Q: What does DFT-HSE06 give for InSiAs (space group Imm2)?
A: The calculated direct band gap is 1.24 eV.